Simulation summary

A (100)-oriented surface of Ru2Cr [C2/m, No. 12] (9.3 Å thin film) was studied in MACE-MPA-0 (machine-learned potential), where its surface energy σ equals 2.86 J m⁻².
Within r²SCAN, a (11-20)-oriented surface of NiCo2Ir [P-6m2, No. 187] (6.5 Å thin film) is found to have a surface energy σ of 2.49 J m⁻².
Within r²SCAN, a (010)-oriented surface of PtY2Si [Amm2, No. 38] (5.9 Å thin film) is found to have a surface energy σ of 1.49 J m⁻².
A (010)-oriented surface of TiHf2C2 [C2/m, No. 12] (9.2 Å thin film) was studied in HSE06 (remark: doubtful: it includes the strain energy of another functional's geometry), where its surface energy σ equals 1.79 J m⁻².
A (010)-oriented surface of NiPt5 [Cmmm, No. 65] (11.6 Å thin film) was studied in SevenNet-0 (machine-learned potential), where its surface energy σ equals 1.48 J m⁻².
A (10-10)-oriented surface of Al3NiTi2 [P63/mmc, No. 194] (8.8 Å thin film) was studied in r²SCAN (remark: doubtful), where its surface energy σ equals 1.81 J m⁻².
Within optB86b-vdW, a (110)-oriented surface of TlHg [Pm-3m, No. 221] (10.6 Å thin film) (remark: doubtful: it includes the strain energy of another functional's geometry) is found to have a surface energy σ of 0.40 J m⁻².
Within r²SCAN, a (110)-oriented surface of Ag5Pt [P4/mmm, No. 123] (8.0 Å thin film) is found to have a surface energy σ of 1.15 J m⁻².
Within r²SCAN, the (10-10) surface of MgCd3Zn2S6 [P31m] (17.9 Å film) is found to have a surface energy σ of 0.40 J m⁻².
Within PET-OMAD-S (machine-learned potential), a (100)-oriented surface of CuZrSi2 [P4/nmm, No. 129] (7.4 Å thin film) is found to have a surface energy σ of 2.00 J m⁻².
Within HSE06, a (110)-oriented surface of Hf3MgN [Cmcm, No. 63] (6.3 Å thin film) (remark: doubtful: it includes the strain energy of another functional's geometry) is found to have a surface energy σ of 2.18 J m⁻².
Within LDA, a (100)-oriented surface of SnLi2O3 [Cmc21, No. 36] (15.1 Å thin film) (remark: doubtful: it includes the strain energy of another functional's geometry) is found to have a surface energy σ of 0.70 J m⁻².
Within r²SCAN, the (11-20) surface of RhPd [P3m1] (8.1 Å film) is found to have a surface energy σ of 2.09 J m⁻².
Within r2SCAN+rVV10+SOC, a (100)-oriented surface of AlHf2 [I4/mcm, No. 140] (6.8 Å thin film) (remark: doubtful: it includes the strain energy of another functional's geometry) is found to have a surface energy σ of 2.35 J m⁻².
A (10-10)-oriented surface of Al3AgTa2 [P63/mmc, No. 194] (13.4 Å thin film) was studied in SOGGA (remark: doubtful: it includes the strain energy of another functional's geometry), where its surface energy σ equals 2.32 J m⁻².
A (10-10)-oriented surface of Al3Cu2PtZr3 [P-62m, No. 189] (5.7 Å thin film) was studied in HSE12s (remark: doubtful: it includes the strain energy of another functional's geometry), where its surface energy σ equals 2.24 J m⁻².